Simulation summary

crystal  symmetry  method  modulus of rigidity [GPa]  E [GPa]
defect chalcopyrite cadmium aluminum selenide  I4̄, no. 82  r2SCAN meta-GGA  21  53
Au₄Ba₇P  Cm, no. 8  r2SCAN meta-GGA  9  23
Sn₂Ba₆O  P2₁/c, no. 14  r2SCAN+rVV10  14  34
InPt₄Pr  F4̄3m, no. 216  r2SCAN meta-GGA  52  140
In₃Hf₁₀Sb₃  P6̄2m, no. 189  r2SCAN meta-GGA  47  125
Y8Sc23RuO48  P2  r2SCAN meta-GGA  78  203
SnZnSbAs  Cc, no. 9  r2SCAN+rVV10  31  79
Ag₅YBa₂S₆  C2/m, no. 12  r2SCAN+rVV10  24  65
Sn₆CoGd₂  Cmmm, no. 65  r2SCAN meta-GGA  43  107
MoUC₂  Pnma, no. 62  r2SCAN meta-GGA  145  365
Fe₆MnSi  Cmmm, no. 65  r2SCAN meta-GGA  70  183
ThRh4B4  P42/nmc  r2SCAN meta-GGA  99  262